Simulation summary

elementary step *N2H4 → 2 *NH2 on Mo(110) in the presence of 1.8 preadsorbed CH2CHCHCH2 species per nm², simulation cell of 1.12 nm² in the surface plane | harmonic transition-state theory on rev-vdW-DF2 (remark: this method missed its lab check on clean surfaces' barriers; the layer has a lower arrangement that the search missed) | log10(kf/s⁻¹) at 200 °C: 10.8 | log10(kf/s⁻¹) at 300 °C: 11.2 | log10(kf/s⁻¹) at 400 °C: 11.5 | log10(k_rev/s⁻¹) at 300 °C, per site at unit coverages: -16.4
surface reaction cyclo[CH(SiH)CHCHCHCH]* → (C5H5)* + SiH* over the Si/Ti-terminated (0001) plane of Ti5Si3 | harmonic transition-state theory on RPBE//rev-vdW-DF2 (remark: the program warned about an electronic state) | log10(kf/s⁻¹) at 200 °C: 11.7 | log10(kf/s⁻¹) at 300 °C: 12.0 | log10(kf/s⁻¹) at 400 °C: 12.3 | log10(k_rev/s⁻¹) at 300 °C, per site at unit coverages: 1.7
reaction Al(dmap)I* → Al(dmap)* + I* on Al/Cu-terminated η2-CuAl(001) (axes b < c < a), dmap: 1-dimethylamino-2-propoxide | harmonic transition-state theory on rev-vdW-DF2 (remark: this method missed its lab check on barriers; the saddle has no imaginary mode on a rigid slab) | log10(kf/s⁻¹) at 200 °C: 9.5 | log10(kf/s⁻¹) at 300 °C: 10.0 | log10(kf/s⁻¹) at 400 °C: 10.3
the reaction Al(N(CH3)2)3* + ZrCpCl3* → Al(N(CH3)2)3Cl* + ZrCpCl2* on Al-terminated D023-ZrAl3(110) | harmonic transition-state theory on rev-vdW-DF2 (remark: this method missed its lab check on barriers) | log10 of the forward rate constant in s⁻¹ at 200 °C, per site at unit coverages: 0.0 | log10 of the forward rate constant in s⁻¹ at 300 °C, per site at unit coverages: 2.1 | log10 of the forward rate constant in s⁻¹ at 400 °C, per site at unit coverages: 3.7 | log10(k_rev/s⁻¹) at 300 °C, per site at unit coverages: 2.6
reaction Hf(N(CH3)2)4* + H* → Hf(N(CH3)2)3* + HN(CH3)2* on Hf/N-terminated HfN(100) | harmonic transition-state theory on optB88-vdW//rev-vdW-DF2 (remark: the same calculation in rev-vdW-DF2 missed its lab check on barriers; the saddle is only one stage's, and another may be higher; a lower minimum lies just before the saddle; DFT didn't follow the whole path) | log10 of the forward rate constant in s⁻¹ at 200 °C, per site at unit coverages: -7.2 | log10 of the forward rate constant in s⁻¹ at 300 °C, per site at unit coverages: -3.8 | log10 of the forward rate constant in s⁻¹ at 400 °C, per site at unit coverages: -1.5
reaction SiH4* + Br* → SiH3* + HBr* on Si-terminated tetragonal MoSi2(112) precovered with 6.5 Br per nm², simulation cell of 1.24 nm² in the surface plane | harmonic transition-state theory on r2SCAN+rVV10//rev-vdW-DF2 (remark: the same calculation in rev-vdW-DF2 missed its lab check on clean surfaces' barriers; the surface itself rearranges; the layer has a lower arrangement that the search missed; the layer rearranges into a higher form than its reference, and a lower one may exist) | log10 of the forward rate constant in s⁻¹ at 200 °C, per site at unit coverages: -10.5 | log10 of the forward rate constant in s⁻¹ at 300 °C, per site at unit coverages: -6.5 | log10 of the forward rate constant in s⁻¹ at 400 °C, per site at unit coverages: -3.7
reaction Ti(CH3)2Cp2* → Ti(CH3)Cp2* + CH3* on Si-terminated C54-TiSi2(111) precovered with 8.8 Cl per nm², simulation cell of 1.82 nm² in the surface plane | harmonic transition-state theory on rev-vdW-DF2 (remark: this method missed its lab check on clean surfaces' barriers; the surface itself rearranges; the layer rearranges into a lower form than its reference; the barrier may be far too high, as the path may not begin at the reactant's lowest pose; counts from the reactant's rearranged layer; the top may be too high, as its layer is in a higher form than the reactant's; may include a further rebuilding of the surface; no saddle, and the path may rise further; may be too fast, as any rise to the separated fragments isn't counted) | log10(kf/s⁻¹) at 200 °C: 6.7 | log10(kf/s⁻¹) at 300 °C: 7.8 | log10(kf/s⁻¹) at 400 °C: 8.6
N2* → 2 N* on Al/Ru-terminated RuAl(110) | harmonic transition-state theory on RPBE//rev-vdW-DF2 | log10(kf/s⁻¹) at 200 °C: -12.0 | log10(kf/s⁻¹) at 300 °C: -7.8 | log10(kf/s⁻¹) at 400 °C: -4.9 | log10(k_rev/s⁻¹) at 300 °C, per site at unit coverages: -10.2 | log10 of the fraction of gas-phase collisions with the surface that lead to reaction at 300 °C: -18.9
acac ligand detachment from Rh(acac)3* to give Rh(acac)2* + acac* on Rh(211) with B preadsorbed at 11.2 × 10¹⁴ atoms/cm², 1.78 nm² cell, acac: acetylacetonate | harmonic transition-state theory on optB88-vdW//rev-vdW-DF2 (remark: the same calculation in rev-vdW-DF2 missed its lab check on clean surfaces' barriers; the surface itself rearranges; DFT didn't follow the whole path; may be too fast, as any rise to the separated fragments isn't counted) | log10(kf/s⁻¹) at 200 °C: 1.3 | log10(kf/s⁻¹) at 300 °C: 3.5 | log10(kf/s⁻¹) at 400 °C: 5.0
dissociation of adsorbed Al(C2H5)3 into adsorbed Al(C2H5)2 and C2H5 on Al-terminated Al3Ta(110) with 5.7 preadsorbed Br atoms per nm², simulation cell of 1.4 nm² in the surface plane | harmonic transition-state theory on r2SCAN+rVV10//rev-vdW-DF2 (remark: the same calculation in rev-vdW-DF2 missed its lab check on clean surfaces' barriers; an adsorbed state may be short-lived; the barrier may be far too high, as the path may not begin at the reactant's lowest pose; the layer rearranges into a higher form than its reference, and a lower one may exist; only an estimate, as no saddle converged; may be too fast, as any rise to the separated fragments isn't counted) | log10(kf/s⁻¹) at 200 °C: 6.6 | log10(kf/s⁻¹) at 300 °C: 7.8 | log10(kf/s⁻¹) at 400 °C: 8.6
reaction SiH3N(CH3)2* → N(CH3)2* + SiH3* on Ni/Si-terminated NiSi(111) precovered with 1.9 dmap per nm², 1.54 nm² cell, dmap: 1-dimethylamino-2-propoxide | harmonic transition-state theory on r2SCAN+rVV10//rev-vdW-DF2 (remark: the same calculation in rev-vdW-DF2 missed its lab check on clean surfaces' barriers; an adsorbed state may be short-lived; the layer has a lower arrangement that the search missed; may be too fast, as any rise to the separated fragments isn't counted) | log10(kf/s⁻¹) at 200 °C: 9.5 | log10(kf/s⁻¹) at 300 °C: 10.1 | log10(kf/s⁻¹) at 400 °C: 10.6
reaction SiH3N(CH3)2* → N(CH3)2* + SiH3* on Si-terminated MnP-type RhSi(011) (axes b < a < c) precovered with 3.8 N(CH3)2 per nm², simulation cell of 1.58 nm² in the surface plane | harmonic transition-state theory on r2SCAN+rVV10//rev-vdW-DF2 (remark: the same calculation in rev-vdW-DF2 missed its lab check on clean surfaces' barriers; an adsorbed state may be short-lived; it may split as it lands; the layer rearranges into a higher form than its reference, and a lower one may exist; only an estimate, as no saddle converged; may be too fast, as any rise to the separated fragments isn't counted) | log10(kf/s⁻¹) at 200 °C: 10.0 | log10(kf/s⁻¹) at 300 °C: 10.2 | log10(kf/s⁻¹) at 400 °C: 10.3
reaction Si2Cl6* → 2 SiCl3* on Si-terminated CoSi2(111) precovered with 3.4 acac per nm², 1.49 nm² cell, acac: acetylacetonate | harmonic transition-state theory on r2SCAN+rVV10//rev-vdW-DF2 (remark: the same calculation in rev-vdW-DF2 missed its lab check on clean surfaces' barriers; the surface itself rearranges; the layer rearranges into a lower form than its reference; the layer has a lower arrangement that the search missed; counts from the reactant's rearranged layer; the top may be too high, as its layer is in a higher form than the reactant's; the barrier may be too low, as DFT didn't follow the whole path; may be too fast, as any rise to the separated fragments isn't counted) | log10(kf/s⁻¹) at 200 °C: -13.8 | log10(kf/s⁻¹) at 300 °C: -8.9 | log10(kf/s⁻¹) at 400 °C: -5.5
reaction Ru(CH2CHCHCH2)(PhEt)* → Ru(CH2CHCCH2)(PhEt)* + H* on Ru(10-15) precovered with 5.9 CO per nm², 1.69 nm² cell, PhEt: ethylbenzene | harmonic transition-state theory on r2SCAN+rVV10//rev-vdW-DF2 (remark: the same calculation in rev-vdW-DF2 missed its lab check on clean surfaces' barriers; an adsorbed state may be short-lived; may be too fast, as any rise to the separated fragments isn't counted) | log10(kf/s⁻¹) at 200 °C: 6.7 | log10(kf/s⁻¹) at 300 °C: 7.8 | log10(kf/s⁻¹) at 400 °C: 8.5
the reaction SiH3N(CH3)2* → N(CH3)2* + SiH3* on Si-terminated tetragonal WSi2(112) precovered with 6.4 Br per nm², 1.24 nm² cell | harmonic transition-state theory on RPBE//rev-vdW-DF2 (remark: the surface itself rearranges; the layer has a lower arrangement that the search missed; may be too fast, as any rise to the separated fragments isn't counted; the reactant is unbound in this method, so this means little) | log10(kf/s⁻¹) at 200 °C: -24.0 | log10(kf/s⁻¹) at 300 °C: -18.1 | log10(kf/s⁻¹) at 400 °C: -13.9
Al(C2H5)Cl* → Al(C2H5)* + Cl* step on the (101) face of Al/Cu-terminated θ-CuAl2 | harmonic transition-state theory on rev-vdW-DF2 (remark: this method missed its lab check on barriers; the surface itself rearranges) | log10(kf/s⁻¹) at 200 °C: 9.5 | log10(kf/s⁻¹) at 300 °C: 10.0 | log10(kf/s⁻¹) at 400 °C: 10.3 | log10(k_rev/s⁻¹) at 300 °C, per site at unit coverages: 9.8
Al(CH3)2Cl* → Al(CH3)Cl* + CH3* on the (110) face of RhAl, Al/Rh-terminated, with 7.9 CH3 nm⁻² preadsorbed, simulation cell of 1.01 nm² in the surface plane | harmonic transition-state theory on rev-vdW-DF2 (remark: this method missed its lab check on clean surfaces' barriers; may be too fast, as any rise to the separated fragments isn't counted) | log10(kf/s⁻¹) at 200 °C: -16.7 | log10(kf/s⁻¹) at 300 °C: -12.1 | log10(kf/s⁻¹) at 400 °C: -8.8 | log10 γ (reaction probability per gas-phase collision with the surface, no blocking by the layer, 300 °C): -24.7
surface step Ir(acac)(CO)2* → Ir(acac)(CO)* + CO* on Si-precovered Ir(211) (2.2 Si/nm²), 1.82 nm² cell, acac: acetylacetonate | harmonic transition-state theory on rev-vdW-DF2 (remark: this method missed its lab check on clean surfaces' barriers; may be too fast, as any rise to the separated fragments isn't counted) | log10(kf/s⁻¹) at 200 °C: 12.3 | log10(kf/s⁻¹) at 300 °C: 12.5 | log10(kf/s⁻¹) at 400 °C: 12.7 | log10 of the fraction of gas-phase collisions with the surface that lead to reaction at 300 °C: 0.0
CH3NC* → CH2NC* + H* over Ni-terminated δ-Ni2Si(100) (axes b < a < c) in the presence of 15.3 Si per nm², simulation cell of 1.05 nm² in the surface plane | harmonic transition-state theory on RPBE//rev-vdW-DF2 (remark: the barrier may be too high, as the path starts above the reactants' lowest state; the surface itself rearranges) | log10(kf/s⁻¹) at 200 °C: 2.5 | log10(kf/s⁻¹) at 300 °C: 4.4 | log10(kf/s⁻¹) at 400 °C: 5.7 | log10(k_rev/s⁻¹) at 300 °C, per site at unit coverages: 4.6
CH2C(O)CHCHCHC* + O* → CH2C(O)CCHCHC* + OH* on Pt(111) | harmonic transition-state theory on RPBE//rev-vdW-DF2 | log10 of the forward rate constant in s⁻¹ at 200 °C, per site at unit coverages: 5.5 | log10 of the forward rate constant in s⁻¹ at 300 °C, per site at unit coverages: 6.9 | log10 of the forward rate constant in s⁻¹ at 400 °C, per site at unit coverages: 7.9 | log10(k_rev/s⁻¹) at 300 °C, per site at unit coverages: 4.7
elementary step SiF4* → SiF3* + F* on the Cl-precovered (5.1 per nm²) Si-terminated IrSi(011) surface, axes b < a < c, simulation cell of 1.57 nm² in the surface plane | harmonic transition-state theory on optB88-vdW//rev-vdW-DF2 (remark: the same calculation in rev-vdW-DF2 missed its lab check on clean surfaces' barriers; the layer rearranges into a higher form than its reference, and a lower one may exist) | log10(kf/s⁻¹) at 200 °C: -4.0 | log10(kf/s⁻¹) at 300 °C: -1.4 | log10(kf/s⁻¹) at 400 °C: 0.5 | log10(k_rev/s⁻¹) at 300 °C, per site at unit coverages: 1.1 | log10 γ (reaction probability per gas-phase collision with the surface, no blocking by the layer, 300 °C): -14.1
reaction NiCp2* → Ni(cyclo[CCHCHCHCH])(Cp)* + H* on Al-terminated Ni2Al3(10-11) | harmonic transition-state theory on RPBE//rev-vdW-DF2 | log10(kf/s⁻¹) at 200 °C: 0.0 | log10(kf/s⁻¹) at 300 °C: 2.3 | log10(kf/s⁻¹) at 400 °C: 4.0 | log10(k_rev/s⁻¹) at 300 °C, per site at unit coverages: -14.6 | log10 of the fraction of gas-phase collisions with the surface that lead to reaction at 300 °C: -8.8
reaction step from Zn(C2H5)2F* and WOF3* to WO(C2H5)F3* and Zn(C2H5)F* on the W(110) facet | harmonic transition-state theory on optB88-vdW//rev-vdW-DF2 (remark: the same calculation in rev-vdW-DF2 missed its lab check on barriers; an adsorbate has partly split; the path's real top is probably higher; only an estimate, as no saddle converged) | log10 of the forward rate constant in s⁻¹ at 200 °C, per site at unit coverages: 3.0 | log10 of the forward rate constant in s⁻¹ at 300 °C, per site at unit coverages: 4.7 | log10 of the forward rate constant in s⁻¹ at 400 °C, per site at unit coverages: 5.8 | log10(k_rev/s⁻¹) at 300 °C, per site at unit coverages: 6.3
reaction TaCp2* → Ta(cyclo[CCHCHCHCH])(Cp)* + H* on N-terminated ε-TaN(10-11) | harmonic transition-state theory on optB88-vdW//rev-vdW-DF2 (remark: the same calculation in rev-vdW-DF2 missed its lab check on barriers; the barrier may be too low, as DFT didn't follow the whole path; the barrier may be far too high, as the path may not begin at the reactant's lowest pose) | log10(kf/s⁻¹) at 200 °C: 9.9 | log10(kf/s⁻¹) at 300 °C: 10.7 | log10(kf/s⁻¹) at 400 °C: 11.2